According to DFT (PBEsol), FeAsCl (space group No. 31) has a V/N of 16 Å3/atom.
According to DFT (PBEsol), CSi7 (space group No. 146) (biaxial ε_∥ = +1.6%, (0001) plane) has an out-of-plane strain normal to (0001) of -0.870 %.
At the MACE-MPA-0 (machine-learned potential) level, aluminum zirconium carbide (Al4ZrC4) (space group No. 164) shows a V/N of 12 Å3/atom.
At the DFT (PBE) level, Al4C2Si (space group No. 160) shows a V/N of 14 Å3/atom.